First-principles data

- surface-hydroxylated m-HfO2(-111) (2.3 OH_t and 2.3 OH_br per nm²), surface Hf atom (bonded to 6 O, and to Ru of the adsorbate; 1.6 Å below the adsorbate-free surface's top heavy atom) beside the adsorbed product of the step O-H* + Ru(EtCp)(dmpd) → O-Ru(EtCp)* + Hdmpd (dmpd = 2,4-dimethylpentadienyl), adsorption density 0.76 nm⁻²: PBEsol ΔSCF on r2SCAN+rVV10 geometries (remark: its lab check passed, but had no case like this; its calibration, in a metal, may not carry over; the product may have lower forms; less sure for a transition metal in a compound) BE(Hf 4f7/2) relative to E_vac of the surface prior to adsorption (single-line experimental calibration) 20.66 eV